- SrMg2Ag4Zn [R-3m, no. 166]: r2SCAN quadrupole coupling size (Mg) 5.27 MHz, highest NQR line (Mg) 1.58 MHz, field gradient Vzz (Zn) 0.47 ×10²¹ V/m², field gradient's asymmetry (Zn) 0.00, quadrupole coupling size (Zn) 1.39 MHz, highest NQR line (Zn) 0.416 MHz
- Nb2Ru3Zn [Cmmm, no. 65]: r2SCAN quadrupole coupling size (Zn) 5.12 MHz, highest NQR line (Zn) 1.40 MHz
- LaCuO3 [P4/mbm, no. 127]: r2SCAN quadrupole coupling size (Cu) 0.161 MHz, highest NQR line (Cu) 0.081 MHz
- GdCdTiSbO7 [Imma]: r2SCAN quadrupole coupling size (Sb) 98.5 MHz, highest NQR line (Sb) 28.0 MHz
- Zr3N2 [R-3c, no. 167]: r2SCAN quadrupole coupling size (N) 0.304 MHz, highest NQR line (N) 0.228 MHz
- LaZrCu2 [P4/mmm, no. 123]: r2SCAN quadrupole coupling size (Zr) 32.5 MHz, highest NQR line (Zr) 9.76 MHz, field gradient Vzz (Cu) -2.02 ×10²¹ V/m², field gradient's asymmetry (Cu) 0.00, quadrupole coupling size (Cu) 10.7 MHz, highest NQR line (Cu) 5.37 MHz
- MgInBi2 [P4/mmm, no. 123]: r2SCAN+rVV10 quadrupole coupling size (In) 5.26 MHz, highest NQR line (In) 0.877 MHz, field gradient Vzz (Bi) -31.6 ×10²¹ V/m², field gradient's asymmetry (Bi) 0.00, quadrupole coupling size (Bi) 323 MHz, highest NQR line (Bi) 53.8 MHz
- Sm2Ta2O7Cl2 [C2/m]: r2SCAN quadrupole coupling size (Cl) 7.02 MHz, highest NQR line (Cl) 3.99 MHz
- Yb7Ni4InGe12 [P4/m, no. 83]: r2SCAN quadrupole coupling size (In) 170 MHz, highest NQR line (In) 28.3 MHz
- K2SrP4O12 [I-4]: r2SCAN quadrupole coupling size (Sr) 2.03 MHz, highest NQR line (Sr) 0.338 MHz, field gradient Vzz (P) -8.19 ×10²¹ V/m², field gradient's asymmetry (P) 0.60
- Sr(NH3)2Br2 [C2/m, no. 12]: r2SCAN+rVV10 quadrupole coupling size (N) 3.54 MHz, highest NQR line (N) 2.68 MHz, field gradient Vzz (Br) -4.62 ×10²¹ V/m², field gradient's asymmetry (Br) 0.27, quadrupole coupling size (Br) 34.5 MHz, highest NQR line (Br) 17.5 MHz
- Rb2MnS2 [Ibam]: r2SCAN+rVV10 quadrupole coupling size (Mn) 15.7 MHz, highest NQR line (Mn) 4.71 MHz, field gradient Vzz (S) -2.58 ×10²¹ V/m², field gradient's asymmetry (S) 0.20, quadrupole coupling size (S) 4.33 MHz, highest NQR line (S) 2.18 MHz